c-hafnium oxide; DFT (PBEsol); bulk elastic modulus 244 GPa; vs measured: HfO2 (PbCl2 type, Pnma): bulk modulus 340 GPa
trigonal ScAlN2 [P3m1, No. 156]; DFT (PBE); calculated bandgap 3.30 eV
MgZnSn2O6 [Cm]; MACE-MPA-0 (machine-learned potential); ΔH_f -1.92 eV/atom
orthorhombic Zr2TaCo2Si3 [Cmc21, No. 36], (001) plane strained biaxially by +1.6%; PET-OMat-S (machine-learned potential); V/N 15.3 Å³/atom
rhombohedral Sc4GaN5 [R-3m, No. 166]; LAK; calculated direct gap E_g,dir 1.940 eV
tetragonal HfVO4 [P-4m2, No. 115]; LDA+U; magnetization M 0.17 μB/atom
monoclinic PtNi3GeSi3 [Pm, No. 6]; SevenNet-0 (machine-learned potential) (remark: without LO-TO splitting); highest Γ-point phonon frequency 359 cm^-1
monoclinic ZrHfO4 [P21/m, No. 11], P = 6 GPa; HSE06@PBE; calculated direct gap E_g,dir 6.381 eV